Calculated properties

| Crystal | Space group | System | Theory | Remark | Binding-energy shift of the Cd 3d photoemission peak from its position in the defect-free material [eV] |
|---|---|---|---|---|---|
| zinc-blende CdTe | F-43m | P on Te's site next to interstitial H, charge 0, atom: Cd with 1 P at 2.54 Å and 3 Te at 2.87 Å, 2.5 Å from the defect | HSE06 ΔSCF on r2SCAN geometries | such values missed their lab check, which had only other elements | -0.18 |